We ran PBEsol+SOC on TiRuCoAl in Pmmm and found that its DOS near E_F (about ±0.2 eV) is 0.167 states/eV per atom. When Lu (lutetium) in P6₃/mmc ([112̄0] axis strained by +1.5%, remaining dimensions unchanged) is calculated with r²SCAN+rVV10, the DOS near E_F (about ±0.2 eV) is 1.654 states/eV per atom and the Fermi-surface average of v_F is 3.027 10⁵ m/s. We ran MVS on RhLiZnGa in Pm (under uniaxial strain of +2.25% in the [001] direction) and found that its DOS near E_F (about ±0.2 eV) is 0.266 states/eV per atom. We ran mBEEF on FeCuSi in P6₃/mmc (remark: not the ground state) and found that its DOS near E_F (about ±0.2 eV) is 0.696 states/eV per atom, its spin polarisation near the Fermi level is -55.43 % and its maximum site-projected spin moment is 1.987 μ_B. We ran N12 on Hf2Pt3Si4 in P-3m1 and found that its DOS near E_F (about ±0.2 eV) is 0.415 states/eV per atom. When 1T-niobium diselenide in P3̄m1 is calculated with r²SCAN-L, the DOS near E_F (about ±0.2 eV) is 0.635 states/eV per atom and the Fermi-surface average of v_F is 4.261 10⁵ m/s. When CuGe4Se3Te2 in I4mm (at 3 GPa) is calculated with LDA, the DOS near E_F (about ±0.2 eV) is 0.396 states/eV per atom. We ran r²SCAN on PtRhCo₈ in P4/m and found that its DOS near E_F (about ±0.2 eV) is 0.882 states/eV per atom, its spin polarisation near the Fermi level is -63.22 % and its maximum site-projected spin moment is 1.984 μ_B.